| formula | case | method | remark | result |
|---|---|---|---|---|
| heavily doped InP (F-43m) with 3.12% substitution of In by Ga ([Ga] = 6.1×10²⁰ cm⁻³) | periodic array of neutral dopants, at the undoped r2SCAN+rVV10 lattice, no spin-orbit coupling | TASK on r2SCAN geometries | not checked against measurements | host-band free-carrier density normalised to the dopant density 0.00 |
| interstitial O near the interface of orthorhombic HfO2(100) on amorphous SiO2 | 0.1 Å into the orthorhombic HfO2 from interface 1, bonded to 1 Hf + 1 O at charge +1, bonded to 1 Hf + 1 Si at charge -2 | r2SCAN | one site in one model; the same calculation in HSE06 missed its lab check | thermodynamic transition level (+1/0) with respect to the valence band maximum of orthorhombic HfO2 1.00 eV; thermodynamic transition level (0/-2) with respect to the valence band maximum of orthorhombic HfO2 1.27 eV |
| bare Cu(100) surface | ordered monolayer of the carboxylic acid C7H5F9O2 (R-COOH → RCOO* + ½ H2, R = 1H,1H,2H,2H-perfluorohexyl) | BEEF-vdW on rev-vdW-DF2 geometries | not checked against measurements; a small difference, which magnifies errors | differential reaction energy per molecule from 2.25 to 2.63 molecules/nm² (negative = favorable) -1.2 eV; differential reaction energy per molecule from 2.63 to 3.16 molecules/nm² (negative = favorable) -1.2 eV |
| InGaZnO4 in the amorphous phase | In atom (neighbours O at 2.11, 2.13, 2.17 and 2.23 Å; H at 1.79 Å; nearest metal Zn at 3.02 Å; 1.79 Å from the defect) at an O vacancy with one H 2.3 Å away (charge -1; as H on metal; the missing O was bonded to 3 In and 1 Ga; the metals nearest to the vacant site are In at 1.9 Å, In at 1.9 Å, Ga at 2.1 Å, In at 2.6 Å and Ga at 3.6 Å) | HSE06 on r2SCAN geometries | such values missed their lab check, which had only other elements; a learned potential made the glass; it may ionize in a larger cell; metals trap two of the electrons, and in HSE06 such forms are almost never as stable as charge +1 | ¹¹⁵In NMR quadrupolar coupling parameter C_Q 255 MHz; quadrupolar asymmetry parameter η_Q 0.78 |
| CoCl adsorbed on the N(CH3)2-precovered (3.4 nm⁻²), Co/Si-terminated CoSi(100) surface | 1.17 nm² cell | rev-vdW-DF2 | - | smallest bond length between Co of the adsorbate and Si of the surface 2.17 angstrom; shortest Co_ads–Co_surf distance 2.52 angstrom; smallest bond length between Cl of the adsorbate and Co of the surface 2.39 angstrom; d_Co–Cl of the adsorbed species 2.19 angstrom |
| reaction RuCp2* → Ru(Cp)* + (Cp)* on Ru(0001) precovered with 7.5 CO per nm² | 1.59 nm² cell | harmonic transition-state theory on RPBE//rev-vdW-DF2 | any barrier to entering the layer is left out; DFT didn't follow the whole path; may be too fast, as any rise to the separated fragments isn't counted | log10 of the reactive sticking coefficient at 300 °C, neglecting site blocking by the layer -25.0 |
| amorphous In-Zn mixed oxide with a molar In-to-Zn ratio of 5:1 | Zn atom (neighbours O at 1.96, 2.05, 2.12 and 2.30 Å; H at 1.74 Å; nearest metal Zn at 2.82 Å; 1.74 Å from the defect) at an O vacancy holding one H (charge +1; as H on metal; the missing O was bonded to 2 In and 1 Zn; nearest metals Zn at 1.9 Å, In at 2.2 Å, In at 2.5 Å, Zn at 3.2 Å and In at 3.2 Å) | r2SCAN | such values missed their lab check; a learned potential made the glass | nuclear quadrupole coupling constant C_Q of ⁶⁷Zn -12.6 MHz; quadrupolar asymmetry parameter η_Q 0.50 |
| the fourth intermediate in the aqueous cleavage of the Si-O bond of SiF3-OHf(OH)3 (a cluster model of a silicate of Hf) by water | 3 further explicit waters, in pure water, associative path; at this point: adduct | ωB97M-V/SMD//B3LYP-D4 | - | bond order (Wiberg) of the Si–O linkage to the departing fragment 0.43; intrinsic atomic orbital partial charge on the central silicon atom 1.94 e; q_IAO(leaving O) -0.82 e |